Calculated properties

Q: What does MACE-MPA-0 (machine-learned potential) give for NbInF3 in Pm-3m?
A: The Poisson's ratio from the Hill-averaged bulk and shear moduli is 0.388.

Q: What does DFT (PBEsol) give for the vanadium germanide V7Ge in Pm-3?
A: The Poisson's ratio from the Hill-averaged bulk and shear moduli is 0.304, the speed of sound (longitudinal, polycrystalline) is 6.800 km s⁻¹, the vt (polycrystal) is 3.606 km s⁻¹ and the elastic-constant Debye temperature TD is 509.9 K.

Task: estimate the DFT (PBEsol) result for intermetallic Y4Ir7Pb6 in Im-3m (lattice parameters set to Y4Ir7Ge6 values).
Answer: Poisson's ratio from the Hill-averaged bulk and shear moduli 0.318, speed of sound (longitudinal, polycrystalline) 5.375 km s⁻¹, vt (polycrystal) 2.778 km s⁻¹ and elastic-constant Debye temperature TD 361.2 K

Q: What does DFT (r2SCAN) give for Ba4AsSe3 in Pm-3m?
A: The Poisson's ratio from the Hill-averaged bulk and shear moduli is 0.279, the speed of sound (longitudinal, polycrystalline) is 3.613 km s⁻¹, the vt (polycrystal) is 2.001 km s⁻¹ and the elastic-constant Debye temperature TD is 199.5 K.